First-principles data

| Formula | Symmetry | Case | Method | Remark | Result |
|---|---|---|---|---|---|
| Pt2CuIn | P4/mmm | (101) top surface, current along [010], single crystal with fully diffuse surfaces | r2SCAN + a Boltzmann size-effect model | not checked against measurements; its bulk resistivity comes from a calculation that missed its lab check | square-wire resistivity at 295 K and 5 nm linewidth 42.2 μΩ cm; square-wire resistivity at 295 K and 10 nm linewidth 26.3 μΩ cm; square-wire resistivity at 295 K and 20 nm linewidth 17.8 μΩ cm |
| L12 ZrRh$_{3}$ | Pm$\bar{3}$m, cubic | (110) top surface, current in that plane and perpendicular to [001], single crystal with fully diffuse surfaces | r2SCAN + a Boltzmann size-effect model | not checked against measurements; its bulk resistivity comes from a calculation that missed its lab check | square-wire resistivity at 295 K and 5 nm linewidth 27.3 μΩ cm; square-wire resistivity at 295 K and 10 nm linewidth 19.4 μΩ cm; square-wire resistivity at 295 K and 20 nm linewidth 15.4 μΩ cm |
| CrB-type HfAl | Cmcm | (001) top surface, current along [100], single crystal with fully diffuse surfaces | r2SCAN + a Boltzmann size-effect model | not checked against measurements; its bulk resistivity comes from a calculation that missed its lab check | square-wire resistivity at 295 K and 5 nm linewidth 22.1 μΩ cm; square-wire resistivity at 295 K and 10 nm linewidth 18.0 μΩ cm; square-wire resistivity at 295 K and 20 nm linewidth 16.0 μΩ cm |
| B2 IrAl | Pm-3m | averaged over orientations, single crystal with fully diffuse surfaces | r2SCAN with spin–orbit coupling + a Boltzmann size-effect model | not checked against measurements; its bulk resistivity comes from a calculation that missed its lab check | square-wire resistivity at 295 K and 5 nm linewidth 57.4 μΩ cm; square-wire resistivity at 295 K and 10 nm linewidth 32.8 μΩ cm; square-wire resistivity at 295 K and 20 nm linewidth 19.8 μΩ cm; square-wire resistivity at 295 K and 50 nm linewidth 11.2 μΩ cm |
| alpha-MoSi$_{2}$ | - | (100) top surface, current in that plane and perpendicular to [010], single crystal with fully diffuse surfaces | r2SCAN + a Boltzmann size-effect model | not checked against measurements; its bulk resistivity comes from a calculation that missed its lab check | square-wire resistivity at 295 K and 5 nm linewidth 33.0 μΩ cm; square-wire resistivity at 295 K and 10 nm linewidth 24.8 μΩ cm; square-wire resistivity at 295 K and 20 nm linewidth 19.4 μΩ cm |
| NbPd2 | Immm | (101) top surface, current along [010], single crystal with fully diffuse surfaces | r2SCAN + a Boltzmann size-effect model | not checked against measurements; its bulk resistivity comes from a calculation that missed its lab check | square-wire resistivity at 295 K and 5 nm linewidth 27.7 μΩ cm; square-wire resistivity at 295 K and 10 nm linewidth 19.0 μΩ cm; square-wire resistivity at 295 K and 20 nm linewidth 14.8 μΩ cm |
| C15 Al2Ca | Fd-3m | averaged over orientations, single crystal with fully diffuse surfaces | r2SCAN + a Boltzmann size-effect model | not checked against measurements; its bulk resistivity comes from a calculation that missed its lab check | square-wire resistivity at 295 K and 5 nm linewidth 32.5 μΩ cm; square-wire resistivity at 295 K and 10 nm linewidth 21.0 μΩ cm; square-wire resistivity at 295 K and 20 nm linewidth 15.2 μΩ cm; square-wire resistivity at 295 K and 50 nm linewidth 11.9 μΩ cm |
| ScOs2 | P63/mmc | averaged over orientations, single crystal with fully diffuse surfaces | r2SCAN + a Boltzmann size-effect model | not checked against measurements; its bulk resistivity comes from a calculation that missed its lab check; the mean free path is too short for Boltzmann transport to be reliable | square-wire resistivity at 295 K and 5 nm linewidth 110 μΩ cm; square-wire resistivity at 295 K and 10 nm linewidth 95.0 μΩ cm; square-wire resistivity at 295 K and 20 nm linewidth 88.0 μΩ cm; square-wire resistivity at 295 K and 50 nm linewidth 84.0 μΩ cm |
| tetragonal Ru$_{2}$Al$_{3}$ | I4/mmm, tetragonal | (111) top surface, current in that plane and perpendicular to [1-10], single crystal with fully diffuse surfaces | r2SCAN + a Boltzmann size-effect model | not checked against measurements; its bulk resistivity comes from a calculation that missed its lab check | square-wire resistivity at 295 K and 5 nm linewidth 102 μΩ cm; square-wire resistivity at 295 K and 10 nm linewidth 59.8 μΩ cm; square-wire resistivity at 295 K and 20 nm linewidth 39.3 μΩ cm |
| B1 HfN | - | (001) top surface, current along [110], single crystal with fully diffuse surfaces | r2SCAN + a Boltzmann size-effect model | not checked against measurements; its bulk resistivity comes from a calculation that missed its lab check | square-wire resistivity at 295 K and 5 nm linewidth 28.2 μΩ cm; square-wire resistivity at 295 K and 10 nm linewidth 21.4 μΩ cm; square-wire resistivity at 295 K and 20 nm linewidth 18.2 μΩ cm |
| fcc Au | - | averaged over orientations, single crystal with fully diffuse surfaces | r2SCAN + a Boltzmann size-effect model | not checked against measurements | square-wire resistivity at 295 K and 5 nm linewidth 19.4 μΩ cm; square-wire resistivity at 295 K and 10 nm linewidth 11.1 μΩ cm; square-wire resistivity at 295 K and 20 nm linewidth 6.93 μΩ cm; square-wire resistivity at 295 K and 50 nm linewidth 4.38 μΩ cm |
| tetragonal Zr$_{2}$Si | I4/mcm, tetragonal | averaged over orientations, single crystal with fully diffuse surfaces | PBEsol + a Boltzmann size-effect model | not checked against measurements; its bulk resistivity comes from a calculation that missed its lab check | square-wire resistivity at 295 K and 5 nm linewidth 65.1 μΩ cm; square-wire resistivity at 295 K and 10 nm linewidth 43.8 μΩ cm; square-wire resistivity at 295 K and 20 nm linewidth 33.0 μΩ cm; square-wire resistivity at 295 K and 50 nm linewidth 26.8 μΩ cm |
| cubic LiPdIn$_{2}$ | Fm$\bar{3}$m, cubic | averaged over orientations, single crystal with fully diffuse surfaces | RPBE + a Boltzmann size-effect model | not checked against measurements; its bulk resistivity comes from a calculation that missed its lab check | square-wire resistivity at 295 K and 5 nm linewidth 33.7 μΩ cm; square-wire resistivity at 295 K and 10 nm linewidth 21.9 μΩ cm; square-wire resistivity at 295 K and 20 nm linewidth 16.0 μΩ cm; square-wire resistivity at 295 K and 50 nm linewidth 12.5 μΩ cm |
| CaC2-type YC$_{2}$ | - | (101) top surface, current along [010], single crystal with fully diffuse surfaces | r2SCAN + a Boltzmann size-effect model | not checked against measurements; its bulk resistivity comes from a calculation that missed its lab check | square-wire resistivity at 295 K and 5 nm linewidth 48.9 μΩ cm; square-wire resistivity at 295 K and 10 nm linewidth 32.5 μΩ cm; square-wire resistivity at 295 K and 20 nm linewidth 24.5 μΩ cm |
| ε-NiIn | P6/mmm, hexagonal | averaged over orientations, single crystal with fully diffuse surfaces | r2SCAN with spin–orbit coupling + a Boltzmann size-effect model | not checked against measurements; its bulk resistivity comes from a calculation that missed its lab check | square-wire resistivity at 295 K and 5 nm linewidth 74.9 μΩ cm; square-wire resistivity at 295 K and 10 nm linewidth 46.6 μΩ cm; square-wire resistivity at 295 K and 20 nm linewidth 32.0 μΩ cm; square-wire resistivity at 295 K and 50 nm linewidth 22.9 μΩ cm |
| orthorhombic NiSi | Pmmn, orthorhombic | (010) top surface, current in that plane and perpendicular to [100], single crystal with fully diffuse surfaces, with the a axis shorter than b | r2SCAN + a Boltzmann size-effect model | not checked against measurements; its bulk resistivity comes from a calculation that missed its lab check | square-wire resistivity at 295 K and 5 nm linewidth 19.7 μΩ cm; square-wire resistivity at 295 K and 10 nm linewidth 13.5 μΩ cm; square-wire resistivity at 295 K and 20 nm linewidth 10.3 μΩ cm |
| tetragonal Ta$_{2}$Si | I4/mcm, tetragonal | (110) top surface, current along [001], single crystal with fully diffuse surfaces | r2SCAN + a Boltzmann size-effect model | not checked against measurements; its bulk resistivity comes from a calculation that missed its lab check | square-wire resistivity at 295 K and 5 nm linewidth 45.5 μΩ cm; square-wire resistivity at 295 K and 10 nm linewidth 37.0 μΩ cm; square-wire resistivity at 295 K and 20 nm linewidth 32.4 μΩ cm |
| MgCu2 | Fd-3m | (001) top surface, current in that plane and perpendicular to [110], single crystal with fully diffuse surfaces | r2SCAN + a Boltzmann size-effect model | not checked against measurements; its bulk resistivity comes from a calculation that missed its lab check | square-wire resistivity at 295 K and 5 nm linewidth 16.1 μΩ cm; square-wire resistivity at 295 K and 10 nm linewidth 10.6 μΩ cm; square-wire resistivity at 295 K and 20 nm linewidth 7.71 μΩ cm |
| ScNi2In | Fm-3m | averaged over orientations, single crystal with fully diffuse surfaces | PBEsol + a Boltzmann size-effect model | not checked against measurements; its bulk resistivity comes from a calculation that missed its lab check | square-wire resistivity at 295 K and 5 nm linewidth 32.9 μΩ cm; square-wire resistivity at 295 K and 10 nm linewidth 23.0 μΩ cm; square-wire resistivity at 295 K and 20 nm linewidth 18.2 μΩ cm; square-wire resistivity at 295 K and 50 nm linewidth 15.5 μΩ cm |
| hexagonal Al$_{3}$Ir | P6$_{3}$/mmc, hexagonal | (11-20) top surface, current along [1-100], single crystal with fully diffuse surfaces | r2SCAN + a Boltzmann size-effect model | not checked against measurements; its bulk resistivity comes from a calculation that missed its lab check; the lattice has imaginary phonons at 295 K in one or more functionals | square-wire resistivity at 295 K and 5 nm linewidth 114 μΩ cm; square-wire resistivity at 295 K and 10 nm linewidth 70.0 μΩ cm; square-wire resistivity at 295 K and 20 nm linewidth 46.7 μΩ cm |
| L21 Pd$_{2}$ScAl | - | (110) top surface, current along [1-10], single crystal with fully diffuse surfaces | r2SCAN + a Boltzmann size-effect model | not checked against measurements; its bulk resistivity comes from a calculation that missed its lab check; the lattice has imaginary phonons at 295 K in one or more functionals | square-wire resistivity at 295 K and 5 nm linewidth 44.0 μΩ cm; square-wire resistivity at 295 K and 10 nm linewidth 31.9 μΩ cm; square-wire resistivity at 295 K and 20 nm linewidth 26.1 μΩ cm |
| hexagonal Zr$_{4}$Al$_{3}$ | P6/mmm, hexagonal | averaged over orientations, single crystal with fully diffuse surfaces | RPBE + a Boltzmann size-effect model | not checked against measurements; its bulk resistivity comes from a calculation that missed its lab check | square-wire resistivity at 295 K and 5 nm linewidth 67.3 μΩ cm; square-wire resistivity at 295 K and 10 nm linewidth 47.3 μΩ cm; square-wire resistivity at 295 K and 20 nm linewidth 37.3 μΩ cm; square-wire resistivity at 295 K and 50 nm linewidth 31.7 μΩ cm |
| L12 Zr$_{3}$Al | - | (110) top surface, current along [001], single crystal with fully diffuse surfaces | r2SCAN + a Boltzmann size-effect model | not checked against measurements; its bulk resistivity comes from a calculation that missed its lab check | square-wire resistivity at 295 K and 5 nm linewidth 67.1 μΩ cm; square-wire resistivity at 295 K and 10 nm linewidth 50.7 μΩ cm; square-wire resistivity at 295 K and 20 nm linewidth 42.9 μΩ cm |
| ThCr2Si2-type YIr$_{2}$Si$_{2}$ | - | (001) top surface, current along [100], single crystal with fully diffuse surfaces | r2SCAN + a Boltzmann size-effect model | not checked against measurements; its bulk resistivity comes from a calculation that missed its lab check | square-wire resistivity at 295 K and 5 nm linewidth 74.6 μΩ cm; square-wire resistivity at 295 K and 10 nm linewidth 49.9 μΩ cm; square-wire resistivity at 295 K and 20 nm linewidth 37.1 μΩ cm |
| 4H hexagonal Ag | - | (0001) top surface, current in that plane and perpendicular to [11-20], single crystal with fully diffuse surfaces | r2SCAN + a Boltzmann size-effect model | not checked against measurements | square-wire resistivity at 295 K and 5 nm linewidth 21.8 μΩ cm; square-wire resistivity at 295 K and 10 nm linewidth 11.8 μΩ cm; square-wire resistivity at 295 K and 20 nm linewidth 6.75 μΩ cm |
| L21 AgAuZn$_{2}$ | - | averaged over orientations, single crystal with fully diffuse surfaces | RPBE + a Boltzmann size-effect model | not checked against measurements; its bulk resistivity comes from a calculation that missed its lab check | square-wire resistivity at 295 K and 5 nm linewidth 25.7 μΩ cm; square-wire resistivity at 295 K and 10 nm linewidth 17.0 μΩ cm; square-wire resistivity at 295 K and 20 nm linewidth 12.6 μΩ cm; square-wire resistivity at 295 K and 50 nm linewidth 10.0 μΩ cm |
| Os | P63/mmc | averaged over orientations, single crystal with fully diffuse surfaces | PBEsol + a Boltzmann size-effect model | not checked against measurements | square-wire resistivity at 295 K and 5 nm linewidth 18.4 μΩ cm; square-wire resistivity at 295 K and 10 nm linewidth 12.6 μΩ cm; square-wire resistivity at 295 K and 20 nm linewidth 9.62 μΩ cm; square-wire resistivity at 295 K and 50 nm linewidth 7.95 μΩ cm |
| tetragonal LaPd$_{2}$Si$_{2}$ | I4/mmm, tetragonal | (111) top surface, current in that plane and perpendicular to [1-10], single crystal with fully diffuse surfaces | r2SCAN + a Boltzmann size-effect model | not checked against measurements; its bulk resistivity comes from a calculation that missed its lab check | square-wire resistivity at 295 K and 5 nm linewidth 26.1 μΩ cm; square-wire resistivity at 295 K and 10 nm linewidth 18.7 μΩ cm; square-wire resistivity at 295 K and 20 nm linewidth 15.1 μΩ cm |
| NiAs-type IrSn | - | averaged over orientations, single crystal with fully diffuse surfaces | r2SCAN + a Boltzmann size-effect model | not checked against measurements; its bulk resistivity comes from a calculation that missed its lab check | square-wire resistivity at 295 K and 5 nm linewidth 34.1 μΩ cm; square-wire resistivity at 295 K and 10 nm linewidth 22.3 μΩ cm; square-wire resistivity at 295 K and 20 nm linewidth 16.3 μΩ cm; square-wire resistivity at 295 K and 50 nm linewidth 12.7 μΩ cm |
| δ-Ni$_{5}$Ga$_{3}$ | - | (101) top surface, current in that plane and perpendicular to [010], single crystal with fully diffuse surfaces, with the a axis shorter than b | r2SCAN + a Boltzmann size-effect model | not checked against measurements; its bulk resistivity comes from a calculation that missed its lab check | square-wire resistivity at 295 K and 5 nm linewidth 32.5 μΩ cm; square-wire resistivity at 295 K and 10 nm linewidth 22.4 μΩ cm; square-wire resistivity at 295 K and 20 nm linewidth 17.0 μΩ cm |
| tetragonal Mg | I4/mmm, tetragonal | (110) top surface, current in that plane and perpendicular to [1-11], single crystal with fully diffuse surfaces | r2SCAN + a Boltzmann size-effect model | not checked against measurements; in this method it relaxed into a higher symmetry; the lattice has imaginary phonons at 295 K in one or more functionals | square-wire resistivity at 295 K and 5 nm linewidth 19.0 μΩ cm; square-wire resistivity at 295 K and 10 nm linewidth 11.2 μΩ cm; square-wire resistivity at 295 K and 20 nm linewidth 7.18 μΩ cm |
| rhombohedral Ca$_{2}$Pd$_{3}$Ge | R$\bar{3}$m, rhombohedral | (11-20) top surface, current in that plane and perpendicular to [1-10-1], single crystal with fully diffuse surfaces | r2SCAN + a Boltzmann size-effect model | not checked against measurements; its bulk resistivity comes from a calculation that missed its lab check | square-wire resistivity at 295 K and 5 nm linewidth 67.8 μΩ cm; square-wire resistivity at 295 K and 10 nm linewidth 40.4 μΩ cm; square-wire resistivity at 295 K and 20 nm linewidth 26.7 μΩ cm |